Simulation summary

LaIrAs (space group I41md) (-3% strain applied along the [100] axis) was studied in v2-sregTM (remark: doubtful: the average over energy may be far from the value at the Fermi level itself, and can even change the other way), where its mean density of states in a window of roughly ±0.2 eV centred on EF equals 0.550 states/eV per atom.